Computed values

V4Nb4Mo [I4/mmm] by PET-OMat-S (machine-learned potential) → lowest optical-branch frequency at the BZ center (negative for an imaginary mode) 104.8 1/cm
Mn13Fe3 [Amm2], (100) biaxial strain, ε = +2.4% by HSE06 hybrid DFT (remark: doubtful: the run may have ended in a false, metastable or unconverged electronic or spin state) → magnetic moment 2.58 Bohr magnetons per atom
Nb4Mo2Co7 [R3m], +3.6% biaxial strain in the (0001) plane, other dimensions held by DFT (PBEsol) → magnetic moment 0.16 Bohr magnetons per atom
Hf4SnC3 [P6_3/mmc] by TPSS → reflectivity R(λ = 589 nm) 52.24 %, n(589 nm) 3.318, Im(ñ) at 589 nm 3.024, n(193 nm) 1.769, Im(ñ) at 193 nm 1.961
Fe5Sn [P-3m1], (0001) biaxial strain, ε = -4.5% by HSE06 hybrid DFT → computed electronic band gap 0.00 eV
NaCu3ZrSe2S2 [Cmm2] by DFT-LDA → atomic volume 20.3 A^3/atom
ordered ZrSnS3.5Se0.5 [P3m1] by r2SCAN+D3(BJ) → hole conductivity effective mass (directional harmonic mean) 0.574 m₀
NaAl2TaO6 [R-3] by HSE06 hybrid DFT → computed electronic band gap 6.11 eV
ordered AgIn0.5Al0.5S0.5Se1.5 [P1] by optB86b-vdW+U → conduction-band effective mass 0.10 m₀
Mg4Ag2Au4InPb [P2/m] by HSE06 hybrid DFT → formation energy per atom -0.35 eV atom⁻¹
PbCdS2 [P3m1], pressure: 2 GPa by DFT-LDA → conduction-band effective mass 0.38 m₀
C6H12S2 [P-1] by r2SCAN+D3(BJ) → atomic volume 9.9 A^3/atom
CdCoO2 [P4/mmm] by DFT (PBEsol) → atomic volume 11.3 A^3/atom
ErPt3 [Pm-3m] by OFR2 (remark: doubtful) → average DOS within approximately ±0.2 eV of the Fermi level 0.727 states/eV per atom
Ag3In5 [Pmmm] by HSE06 hybrid DFT → average DOS within approximately ±0.2 eV of the Fermi level 0.318 states/eV per atom
IrCu4Ag [P3m1], +3% uniaxial strain along [11-20], other dimensions held by DFT (PBEsol) → strain-induced change in total energy 9.202 meV per atom, uniaxial stress σ (positive in tension) 7.334 GPa
AuRhSe2 [P6_3/mmc] by DFT (PBEsol) → compression modulus 96 GPa
KAgHgS2 [C2/m], -3% biaxial strain in the (010) plane by HSE06 hybrid DFT → computed minimum vertical band gap 1.238 eV, strain-induced change in total energy 5.414 meV per atom, mean in-plane normal stress in the tension-positive convention -1.085 GPa
Mo2WAl [P4/mmm] by DFT (PBEsol) → elastic stiffness constant C13 199.8 GPa, elastic stiffness constant C33 318.1 GPa, elastic stiffness constant C44 90.50 GPa, ν_VRH 0.346, longitudinal wave velocity of the polycrystalline aggregate 5.579 km s⁻¹, v_t (polycrystal) 2.706 km s⁻¹
RbY2TlSe4 [P-6m2], (11-20) biaxial strain, ε = +2% by HSE06 hybrid DFT → computed electronic band gap 2.55 eV
HfMo3Se2Te6 [P3m1], -2.4% [0001] uniaxial strain by r2SCAN+rVV10 → atomic volume 25.1 A^3/atom
YSi3 [Pm-3m] by MACE-MPA-0 (machine-learned potential) → formation energy per atom -0.16 eV atom⁻¹
Ti2Rh2CoCuAl2 [P-4m2] by DFT (PBEsol) → formation energy per atom -0.70 eV atom⁻¹
Ta2Nb4As3N3 [Cm] by DFT (PBEsol) → average DOS within approximately ±0.4 eV of the Fermi level 0.282 states/eV per atom
Cu7Pb [Fm-3m] by HSE06 hybrid DFT → average DOS within approximately ±0.2 eV of the Fermi level 0.240 states/eV per atom
Sr2LiAgIn4Pb2 [Amm2] by DFT (PBEsol) → atomic volume 26.8 A^3/atom
TiMoSn2S8 [P2/m] by BEEF-vdW → average DOS within approximately ±0.4 eV of the Fermi level 0.404 states/eV per atom
ordered AlSeBr0.25Cl0.25I0.5 [P1], fixed Al4Te4BrClI2 cell by rev-vdW-DF2 (remark: doubtful) → hole conductivity effective mass (directional harmonic mean) 1.002 m₀
FePt9Cu2 [P4/mmm] by PBEsol+DMFT → maximum long-time d-shell magnetic moment in the paramagnetic phase 2.965 μ_B, instantaneous d-shell moment (maximum over sites) 3.111 μ_B
Ce2GeCl2 [P-3m1] by rev-vdW-DF2 → length of lattice vector a 4.215 Å, lattice constant c 9.057 Å, calculated density 5.050 g/cm3, average distance from each atom to its closest neighbor 2.898 Å, shortest Ge–X distance (X in the first shell) 2.962 Å, longest Ge bond length in the first coordination shell 2.962 Å
ordered RbSbTe0.5Se1.5 [P1] by PBEsol+D3 → computed electronic band gap 1.28 eV
Al2TiO5 [Pnnm], on the lattice of Al2SiO5 by HSE06 hybrid DFT → computed minimum vertical band gap 5.799 eV